NaBa3Ge4 (space group Pmmn), (001) surface; r²SCAN; work function 3.03 eV
Hf2Sn (space group Pnma), (103) surface; r²SCAN; work function 3.90 eV